First-principles data

Q: What does r²SCAN give for the neutral Sn vacancy in SnTaTi₂ [P4₂/mmc] (32 atoms per supercell)?
A: The DOS near EF (about ±0.4 eV) is 1.357 states/eV per atom.

Q: What does r2SCAN+D3(BJ) give for Nb-site Ti (site 3 of 3) in NbSe₂ [P-6m2] (1/12 substitution)?
A: The DOS near EF (about ±0.4 eV) is 0.650 states/eV per atom, the spin polarization ratio near the Fermi energy is 9.33 % and the maximum atom-resolved spin moment is 0.552 μ_B.

Q: What does PET-MAD-S 1.6 (machine-learned potential) give for MgY3Pd2CuAl2 [Amm2] (remark: without LO-TO splitting)?
A: The ω_max(Γ) is 265 cm⁻¹.

Q: What does r²SCAN give for the neutral C vacancy (next to 1 Si and 3 Ti) in C₅Si₃TiW [P3m1] (pure-element reservoirs, 40-atom supercell)?
A: The energy of formation is 1.76 eV.